1. La₃B₂N₄, (100) surface slab, thickness of about 7 Å, with substitution of the outermost La by Ce: DFT (r2SCAN) density of states within about 0.2 eV of the Fermi level 0.283 states/eV per atom, spin polarisation near the Fermi level 41.66 %, largest spin moment on one atom 0.682 μB
2. ErOs₂Si₂ (erbium osmium silicide) in I4/mmm, No. 139, (100) face, film 4.1 angstroms in thickness: DFT (PBEsol) (remark: doubtful) density of states within about 0.2 eV of the Fermi level 2.123 states/eV per atom
3. intermetallic Pd₆AuIn₈ in R3̄, No. 148, (112̄0) face, film 7.8 angstroms in thickness: r2SCAN+SOC density of states within about 0.2 eV of the Fermi level 0.406 states/eV per atom
4. intermetallic Cr₅Ir in P4/mmm, No. 123, (110) face, film 6.0 angstroms in thickness: SOGGA density of states within about 0.2 eV of the Fermi level 1.332 states/eV per atom, largest spin moment on one atom 0.000 μB
5. ScNb₂B₆ (scandium niobium boride) in P6/mmm, No. 191, (101̄0) face, film 9.3 angstroms in thickness: r2SCAN+D3(BJ) density of states within about 0.2 eV of the Fermi level 0.306 states/eV per atom
6. intermetallic IrRhCoNi in R3m, No. 160, (112̄0) face, film 5.3 angstroms in thickness: hybrid DFT (HSE06) density of states within about 0.2 eV of the Fermi level 0.352 states/eV per atom, spin polarisation near the Fermi level -16.39 %, largest spin moment on one atom 2.223 μB
7. LiFePb₂O₆ (lithium iron lead oxide) in C2/c, No. 15, (001) face, film 8.5 angstroms in thickness: hybrid DFT (HSE06) (remark: not the ground state) density of states within about 0.2 eV of the Fermi level 0.137 states/eV per atom, spin polarisation near the Fermi level 100 %, largest spin moment on one atom 3.347 μB
8. CuGeP2 in I-42d: hybrid DFT (HSE06) density of states within about 0.2 eV of the Fermi level 0.434 states/eV per atom
9. NbHf₃C₂Si₂ in P3m1, No. 156: TM density of states within about 0.2 eV of the Fermi level 0.461 states/eV per atom
10. intermetallic Ni₂CuAl in Pmmm, No. 47: optPBE-vdW density of states within about 0.2 eV of the Fermi level 0.367 states/eV per atom, mean Fermi velocity 5.650 10⁵ m/s, shear modulus (Hill average) 61.64 GPa, Young's modulus (Hill average) 163.6 GPa, Poisson's ratio (Hill average) 0.327, longitudinal speed of sound in a polycrystal 5.723 km/s
11. intermetallic BaPd₂Al in Pmmn, No. 59: MS-PBEl density of states within about 0.2 eV of the Fermi level 0.364 states/eV per atom
12. NbCo₂B₂ (niobium cobalt boride) in Cmc2₁, No. 36, (010) face, film 14.2 angstroms in thickness: DFT (PBEsol) density of states within about 0.2 eV of the Fermi level 0.733 states/eV per atom
13. CaCu₂As₂ (calcium copper arsenide) in P3̄m1, No. 164, (112̄0) face, film 8.0 angstroms in thickness: TASK density of states within about 0.2 eV of the Fermi level 0.550 states/eV per atom
14. Ti₄CP₂N in P3̄m1, No. 164: DFT (LDA) density of states within about 0.2 eV of the Fermi level 0.468 states/eV per atom
15. Nb₇S₁₂ (niobium sulfide) in C2/m, No. 12, two-dimensional structure, 1-layer slab: rev-vdW-DF2 density of states within about 0.2 eV of the Fermi level 0.562 states/eV per atom
16. intermetallic MgZrNi₂ in Amm2, No. 38, (010) face, film 6.7 angstroms in thickness: r2SCAN+rVV10 density of states within about 0.2 eV of the Fermi level 0.879 states/eV per atom
17. CoPtSi₂ (cobalt platinum silicide) in P2₁, No. 4, (001) face, film 14.1 angstroms in thickness: DFT (PBEsol) density of states within about 0.2 eV of the Fermi level 0.342 states/eV per atom
18. PtNi2B in Cmcm: r2SCAN+rVV10 density of states within about 0.2 eV of the Fermi level 0.532 states/eV per atom
19. intermetallic V₄Pt in R3̄m, No. 166: DFT (r2SCAN) density of states within about 0.2 eV of the Fermi level 0.951 states/eV per atom
20. Sc₂PdSi₂ (scandium palladium silicide) in P4/mbm, No. 127, (100) face, film 6.3 angstroms in thickness: DFT (r2SCAN) density of states within about 0.2 eV of the Fermi level 0.696 states/eV per atom
21. ordered Ta₀.₁Nb₀.₉ in P4/mmm, No. 123, (110) face, film 6.9 angstroms in thickness: DFT (PBEsol) (remark: doubtful) density of states within about 0.2 eV of the Fermi level 1.360 states/eV per atom
22. intermetallic Pd₃NiZn₂ in Cmmm, No. 65, (010) face, film 6.3 angstroms in thickness: HISS density of states within about 0.2 eV of the Fermi level 0.215 states/eV per atom, spin polarisation near the Fermi level 2.24 %, largest spin moment on one atom 0.981 μB
23. TiCu2Ga in Fm-3m: mBEEF density of states within about 0.2 eV of the Fermi level 0.389 states/eV per atom, mean Fermi velocity 5.414 10⁵ m/s
24. intermetallic Co₃Ni₂Al₅, (101) surface slab, thickness ≈ 11 Å, indexed as {510} in the underlying cubic cell: DFT (r2SCAN) density of states within about 0.2 eV of the Fermi level 0.417 states/eV per atom, spin polarisation near the Fermi level 2.19 %, largest spin moment on one atom 1.801 μB
25. intermetallic VCr₂Mn in F4̄3m, No. 216, (110) face, film 6.0 angstroms in thickness: DFT (PBEsol) (remark: doubtful) density of states within about 0.2 eV of the Fermi level 1.111 states/eV per atom, spin polarisation near the Fermi level -6.85 %, largest spin moment on one atom 1.351 μB
26. MnFeAs in P-62m, (10-10) surface, 10.7 Å film: DFT (PBEsol) density of states within about 0.2 eV of the Fermi level 0.532 states/eV per atom, spin polarisation near the Fermi level -32.40 %, largest spin moment on one atom 3.324 μB
27. intermetallic Nb₄Mo₃Cr in P4/mmm, No. 123, (110) face, film 9.0 angstroms in thickness: hybrid DFT (HSE06) (remark: doubtful) density of states within about 0.2 eV of the Fermi level 0.655 states/eV per atom
28. intermetallic VMoRu in P4/nmm, No. 129, (100) face, film 7.5 angstroms in thickness: DFT (PBEsol) density of states within about 0.2 eV of the Fermi level 0.972 states/eV per atom
29. PbNbF₆ (lead niobium fluoride) in Fm3̄m, No. 225: r2SCAN+SOC (remark: doubtful: a missing or small moment may come from starting with too little spin, or none) density of states within about 0.2 eV of the Fermi level 1.281 states/eV per atom
30. intermetallic Zr₄CoPt in P4/mcc, No. 124, (101) face, film 6.2 angstroms in thickness: DFT (r2SCAN) density of states within about 0.2 eV of the Fermi level 1.010 states/eV per atom
31. intermetallic AuAg₈ in I4/mmm, No. 139, (100) face, film 8.6 angstroms in thickness: DFT (PBEsol) density of states within about 0.2 eV of the Fermi level 0.318 states/eV per atom
32. intermetallic Pt₄Ni₅ in C2/m, No. 12: DFT (r2SCAN) density of states within about 0.2 eV of the Fermi level 1.038 states/eV per atom, spin polarisation near the Fermi level -69.03 %, largest spin moment on one atom 0.950 μB